Calculated properties

[r²SCAN-L] Ga4 Pd3 Y1 [P4/mmm, no. 123]: electronic density of states near the Fermi level (within about 0.2 eV) = 0.479 states/eV per atom
[r2SCAN meta-GGA] Ag1 Mg2 Pd1 [Fm-3m, no. 225]: electronic density of states near the Fermi level (within about 0.2 eV) = 0.313 states/eV per atom, average Fermi velocity = 11.63 10⁵ m/s, direction-averaged Drude plasma frequency = 8.298 eV, ρ × λ (directional average) = 8.603 10⁻¹⁶ Ω m²
[optB88-vdW] LaCuSb [P63/mmc]: electronic density of states near the Fermi level (within about 0.2 eV) = 0.893 states/eV per atom
[GW (G₀W₀@PBE)] Cr3Si [Pm-3n]: electronic density of states near the Fermi level (within about 0.2 eV) = 0.673 states/eV per atom
[rev-vdW-DF2+U] Fe1 Na1 O6 Pb2 [R3, no. 146]: electronic density of states near the Fermi level (within about 0.2 eV) = 0.203 states/eV per atom, degree of spin polarisation around E_F = 69.58 %, largest local magnetic moment (spin contribution) = 3.301 Bohr magnetons
[PBEsol+U] O4 Sc1 W1 [Cmmm, no. 65], in the unit cell of DyWO4 (remark: doubtful: the cells may be in different spin or electronic states, so their differences needn't come from the stated change): electronic density of states near the Fermi level (within about 0.2 eV) = 0.643 states/eV per atom
[optB86b-vdW] Nb1 Pd3 Zn2 [P4/mmm, no. 123]: electronic density of states near the Fermi level (within about 0.2 eV) = 0.399 states/eV per atom
[HSE12s] Hg2 In2 Sr1 [I4/mmm, no. 139], in the unit cell of SrHg2Al2: electronic density of states near the Fermi level (within about 0.2 eV) = 0.263 states/eV per atom